Computed values

shorted metal-ferroelectric-metal structure of Pca2_1 HfO2(001) with N-terminated WN(0001) as top and bottom electrodes, 8 cation planes thick, NiAs-type WN strained to fit the film, abrupt single-domain model, polarization counted from cubic fluorite
functional: r2SCAN+rVV10
remark: this method missed its lab check; the electrode is strained by up to 6.7%; an electrode reconstructed; includes any change in the interface's bonding
ΔΦB for electrons (P away from electrode − P toward electrode): -2.56 eV
n-type Schottky barrier shift for P away from the electrode relative to P toward it, rescaled to a thick ferroelectric layer: -1.54 eV
λ_eff of the electrode/film interface: -0.124 angstrom

amorphous HfO2 with 6.7 OH/nm², reaction HfCl4 → HfCl3* + Cl* at a full inhibitor layer of trimethoxy(phenyl)silane (bound by SiPh(OMe)3 + H* → SiC8H11O2* + CH4O; 2.5 per nm²), 1.19 nm² cell
functional: rev-vdW-DF2//r2SCAN+rVV10
remark: not checked against measurements; one patch of a glass that a learned potential made
energy change of reaction from isolated reactants to adsorbed products: 0.80 eV